Computed values

near-interface carbon interstitial in SiO$_{2}$/4H-SiC(1$\bar{1}$00), 2.4 Å into 4H-SiC from interface 1, configuration with 1 C + 2 Si neighbours in the +2 state and 1 C + 3 Si in the -2 state; HSE06 hybrid DFT (remark: one site in one model; the defect moves or rebonds away from this site); net spin moment (charge state 0) 0.00 μB; length of the C atom's shortest bond, to C (charge state 0) 1.528 Å; intrinsic atomic orbital (IAO) charge of the C atom (charge state 0) -0.81 e
an O vacancy with added 2 H near the interface of Al2O3 on Al0.25Ga0.75N(0001), 0.8 Å into the amorphous Al2O3 from interface 1, the Ga face, (0001), of Al0.25Ga0.75N against Al2O3; HSE06 hybrid DFT (remark: one site in one model; the passivant doesn't stay bonded at the defect); net spin moment (charge state +1) 1 μB; largest Hirshfeld spin of one atom, on Ga (charge state +1) 0.36 μB